DFT results

| compound | space group | functional | calculated VBM–CBM gap [eV] |
|---|---|---|---|
| Ti2CP | P6_3/mmc, hexagonal | r²SCAN | 0.0 |
| BaAu4ZnIn | I-4m2, tetragonal | HSE06 | 0.0 |
| LuNi3Cu2 | P6/mmm | HSE06 | 0.0 |
| ordered Cs0.5K0.5GaS2 | I422, tetragonal | DD-PBE0+SOC | 4.5 |